{"compound": "orthorhombic Ir₂In₃", "space_group": "#71", "method": "DFT (r2SCAN)", "average QTAIM atomic volume of Ir [Å3]": 22.2, "average QTAIM atomic volume of In [Å3]": 17.0}
{"compound": "orthorhombic K₂GaB₅O₁₀·4H₂O", "space_group": "#20", "method": "DFT (r2SCAN)", "average QTAIM atomic volume of K [Å3]": 20.4, "average QTAIM atomic volume of Ga [Å3]": 8.6, "average QTAIM atomic volume of H [Å3]": 2.4, "average QTAIM atomic volume of B [Å3]": 1.6, "average QTAIM atomic volume of O [Å3]": 17.7}
{"compound": "tetragonal SrGd₂PdO₅", "space_group": "#127", "method": "DFT (r2SCAN)", "average QTAIM atomic volume of Sr [Å3]": 17.3, "average QTAIM atomic volume of Gd [Å3]": 13.6, "average QTAIM atomic volume of Pd [Å3]": 16.4, "average QTAIM atomic volume of O [Å3]": 12.7}
{"compound": "tetragonal CsAs₄F₁₃", "space_group": "#82", "method": "DFT (r2SCAN)", "average QTAIM atomic volume of Cs [Å3]": 35.6, "average QTAIM atomic volume of As [Å3]": 15.1, "average QTAIM atomic volume of F [Å3]": 15.6}
{"compound": "cubic NiCuZnAl", "space_group": "#216", "method": "DFT (r2SCAN)", "average QTAIM atomic volume of Ni [Å3]": 15.4, "average QTAIM atomic volume of Cu [Å3]": 14.3, "average QTAIM atomic volume of Zn [Å3]": 11.8, "average QTAIM atomic volume of Al [Å3]": 6.9}
{"compound": "orthorhombic Ta₆Nb₅Sb", "space_group": "#71", "method": "DFT (r2SCAN)", "average QTAIM atomic volume of Ta [Å3]": 18.4, "average QTAIM atomic volume of Nb [Å3]": 17.0, "average QTAIM atomic volume of Sb [Å3]": 23.2}
{"compound": "Y2Cu2Al", "space_group": "Immm", "method": "DFT (r2SCAN)", "average QTAIM atomic volume of Y [Å3]": 17.1, "average QTAIM atomic volume of Cu [Å3]": 22.9, "average QTAIM atomic volume of Al [Å3]": 20.0}
{"compound": "monoclinic ordered Y₃AsTe₁.₅S₀.₅", "space_group": "#12", "method": "r2SCAN+rVV10", "average QTAIM atomic volume of Y [Å3]": 16.3, "average QTAIM atomic volume of As [Å3]": 33.5, "average QTAIM atomic volume of Te [Å3]": 39.6, "average QTAIM atomic volume of S [Å3]": 28.6}
{"compound": "monoclinic CoRuRh₂Ir₄", "space_group": "#10", "method": "DFT (r2SCAN)", "average QTAIM atomic volume of Co [Å3]": 9.9, "average QTAIM atomic volume of Ru [Å3]": 13.4, "average QTAIM atomic volume of Rh [Å3]": 13.2, "average QTAIM atomic volume of Ir [Å3]": 14.9}
{"compound": "hexagonal NaU₃O₅S₃", "space_group": "#189", "method": "DFT (r2SCAN)", "average QTAIM atomic volume of Na [Å3]": 8.4, "average QTAIM atomic volume of U [Å3]": 16.1, "average QTAIM atomic volume of O [Å3]": 15.4, "average QTAIM atomic volume of S [Å3]": 25.8}
{"compound": "orthorhombic VRh₂Ir", "space_group": "#40", "method": "DFT (r2SCAN)", "average QTAIM atomic volume of V [Å3]": 8.8, "average QTAIM atomic volume of Rh [Å3]": 14.5, "average QTAIM atomic volume of Ir [Å3]": 16.3}
{"compound": "cubic FeCoAlGe", "space_group": "#216", "method": "DFT (r2SCAN)", "average QTAIM atomic volume of Fe [Å3]": 13.7, "average QTAIM atomic volume of Co [Å3]": 13.9, "average QTAIM atomic volume of Al [Å3]": 4.8, "average QTAIM atomic volume of Ge [Å3]": 13.7}
{"compound": "monoclinic Sr₂PdRhO₆", "space_group": "#12", "method": "DFT (r2SCAN)", "average QTAIM atomic volume of Sr [Å3]": 15.3, "average QTAIM atomic volume of Pd [Å3]": 11.2, "average QTAIM atomic volume of Rh [Å3]": 10.6, "average QTAIM atomic volume of O [Å3]": 11.8}
{"compound": "monoclinic Nb₄V₂In₃C₃", "space_group": "#15", "method": "DFT (r2SCAN)", "average QTAIM atomic volume of Nb [Å3]": 14.2, "average QTAIM atomic volume of V [Å3]": 10.6, "average QTAIM atomic volume of In [Å3]": 22.7, "average QTAIM atomic volume of C [Å3]": 11.4}
{"compound": "Na3MnBr6", "space_group": "C2/c", "method": "r2SCAN+U+rVV10", "average QTAIM atomic volume of Na [Å3]": 9.6, "average QTAIM atomic volume of Mn [Å3]": 10.9, "average QTAIM atomic volume of Br [Å3]": 40.0}
{"compound": "hexagonal La₂RuIr₃", "space_group": "#194", "method": "DFT (r2SCAN)", "average QTAIM atomic volume of La [Å3]": 18.8, "average QTAIM atomic volume of Ru [Å3]": 17.3, "average QTAIM atomic volume of Ir [Å3]": 19.7}
{"compound": "rhombohedral Y₃Co₇Ni₂", "space_group": "#166", "method": "DFT (r2SCAN)", "average QTAIM atomic volume of Y [Å3]": 14.3, "average QTAIM atomic volume of Co [Å3]": 14.8, "average QTAIM atomic volume of Ni [Å3]": 13.6}
{"compound": "Sc6NiPd5", "space_group": "Immm", "method": "DFT (r2SCAN)", "average QTAIM atomic volume of Sc [Å3]": 10.9, "average QTAIM atomic volume of Ni [Å3]": 21.3, "average QTAIM atomic volume of Pd [Å3]": 24.7}
{"compound": "rhombohedral VGa₁₂Al₆", "space_group": "#148", "method": "DFT (r2SCAN)", "average QTAIM atomic volume of V [Å3]": 12.8, "average QTAIM atomic volume of Ga [Å3]": 20.5, "average QTAIM atomic volume of Al [Å3]": 12.8}
{"compound": "monoclinic Bi₂O₂(C₄O₄)", "space_group": "#12", "method": "r2SCAN+rVV10", "average QTAIM atomic volume of Bi [Å3]": 19.8, "average QTAIM atomic volume of C [Å3]": 7.5, "average QTAIM atomic volume of O [Å3]": 15.4}
{"compound": "monoclinic K₂Sc₂TiS₆", "space_group": "#12", "method": "DFT (r2SCAN)", "average QTAIM atomic volume of K [Å3]": 21.4, "average QTAIM atomic volume of Sc [Å3]": 10.0, "average QTAIM atomic volume of Ti [Å3]": 9.0, "average QTAIM atomic volume of S [Å3]": 30.6}
{"compound": "monoclinic BiAlO₃", "space_group": "#14", "method": "DFT (r2SCAN)", "average QTAIM atomic volume of Bi [Å3]": 20.3, "average QTAIM atomic volume of Al [Å3]": 3.5, "average QTAIM atomic volume of O [Å3]": 15.2}
{"compound": "monoclinic Rb₂Ca₂Si₃O₉", "space_group": "#7", "method": "DFT (r2SCAN)", "average QTAIM atomic volume of Rb [Å3]": 27.0, "average QTAIM atomic volume of Ca [Å3]": 12.9, "average QTAIM atomic volume of Si [Å3]": 2.9, "average QTAIM atomic volume of O [Å3]": 18.4}
{"compound": "triclinic (O₂)AuF₆", "space_group": "#2", "method": "r2SCAN+rVV10", "average QTAIM atomic volume of Au [Å3]": 11.2, "average QTAIM atomic volume of O [Å3]": 10.6, "average QTAIM atomic volume of F [Å3]": 13.5}
{"compound": "monoclinic Na₂AgGdBr₆", "space_group": "#5", "method": "r2SCAN+rVV10", "average QTAIM atomic volume of Na [Å3]": 9.3, "average QTAIM atomic volume of Ag [Å3]": 20.4, "average QTAIM atomic volume of Gd [Å3]": 16.9, "average QTAIM atomic volume of Br [Å3]": 39.3}
{"compound": "trigonal Rb₃CaMn₂Cl₉", "space_group": "#164", "method": "r2SCAN+U+rVV10", "average QTAIM atomic volume of Rb [Å3]": 28.9, "average QTAIM atomic volume of Ca [Å3]": 12.4, "average QTAIM atomic volume of Mn [Å3]": 11.0, "average QTAIM atomic volume of Cl [Å3]": 31.5}
{"compound": "Y2Sc3Ir2", "space_group": "C2/m", "method": "DFT (r2SCAN)", "average QTAIM atomic volume of Y [Å3]": 19.5, "average QTAIM atomic volume of Sc [Å3]": 16.1, "average QTAIM atomic volume of Ir [Å3]": 37.1}
{"compound": "monoclinic CaAcAl₃O₇", "space_group": "#4", "method": "DFT (r2SCAN)", "average QTAIM atomic volume of Ca [Å3]": 12.8, "average QTAIM atomic volume of Al [Å3]": 3.5, "average QTAIM atomic volume of Ac [Å3]": 21.3, "average QTAIM atomic volume of O [Å3]": 16.7}
{"compound": "SrZnBi2", "space_group": "I4/mmm", "method": "r2SCAN+rVV10", "average QTAIM atomic volume of Sr [Å3]": 20.6, "average QTAIM atomic volume of Zn [Å3]": 18.6, "average QTAIM atomic volume of Bi [Å3]": 38.9}
{"compound": "trigonal Ba₃PdSn₂O₉", "space_group": "#164", "method": "DFT (r2SCAN)", "average QTAIM atomic volume of Ba [Å3]": 21.3, "average QTAIM atomic volume of Pd [Å3]": 10.8, "average QTAIM atomic volume of Sn [Å3]": 9.4, "average QTAIM atomic volume of O [Å3]": 12.5}
{"compound": "Mo2AsP", "space_group": "Imm2", "method": "DFT (r2SCAN)", "average QTAIM atomic volume of Mo [Å3]": 14.3, "average QTAIM atomic volume of As [Å3]": 17.0, "average QTAIM atomic volume of P [Å3]": 15.7}
{"compound": "monoclinic potassamide", "space_group": "#11", "method": "r2SCAN+rVV10", "average QTAIM atomic volume of K [Å3]": 20.7, "average QTAIM atomic volume of N [Å3]": 21.1, "average QTAIM atomic volume of H [Å3]": 4.5}